First-principles data

1. DyNiSn (space group Pnma), (101) facet, no spin: r2SCAN work function 3.24 eV
2. sinhalite (MgAlBO4): r2SCAN electronic permittivity by r2SCAN 2.82
3. GaSn2Bi (space group I-42d): r2SCAN energy of formation 0.04 eV/atom
4. A15 Ta3Sn: r2SCAN+rVV10 density 14.96 g/cm³, energy above competing phases -9 meV/atom, cohesive energy 7.23 eV/atom, states at Fermi level 1.22 per eV per atom
5. MnZn2Ga (space group P4/mmm): r2SCAN (remark: the magnetic order is undecided) net moment 0.78 μB/atom
6. RuSi2 (space group Cmce): r2SCAN calculated band gap 0.78 eV
7. UNiIr (space group Imma): r2SCAN energy of formation -0.53 eV/atom
8. brannerite-type ZnV2O6: r2SCAN density 4.36 g/cm³, energy above competing phases 4 meV/atom, cohesive energy 5.43 eV/atom; vs observed: ZnV2O6 (C2): density 4.38 g/cm³ (single crystal, X-ray density)
9. NiPt4 (space group I4/m): r2SCAN density 19.16 g/cm³, energy above competing phases 33 meV/atom, cohesive energy 5.53 eV/atom, states at Fermi level 1.19 per eV per atom
10. Co3Pd4 (space group I4/mmm): r2SCAN net moment 1.05 μB/atom
11. Bi25O38 (space group P1): r2SCAN energy of formation -1.25 eV/atom
12. V2SnC MAX phase: r2SCAN density 7.14 g/cm³, energy above competing phases 44 meV/atom, cohesive energy 5.44 eV/atom, states at Fermi level 0.56 per eV per atom
13. Zr5Hg2In (space group I4/mmm), (114) facet: r2SCAN surface energy 1.48 J/m2
14. CaCrF6 (space group R-3): r2SCAN+U calculated band gap 1.12 eV
15. PtHf6Mo11O48 (space group Cm): r2SCAN+rVV10 net moment 0.00 μB/atom
16. Cu2CdGeTe3S (space group Cm), (010) facet: r2SCAN (remark: on (010), next to Cu) barrier to splitting adsorbed H2 in r2SCAN 0.74 eV, barrier to splitting gaseous H2 in r2SCAN 0.661 eV, transition-state energy for splitting H2 in r2SCAN 0.66 eV